Task: estimate the PBEsol result for Cl diffusion along the Σ9 (114)[1-10] symmetric tilt grain boundary in bcc Mo (remark: the same calculation in r2SCAN missed its lab check).
Answer: segregation energy relative to the most stable site in bulk Mo (negative = favourable) -2.32 eV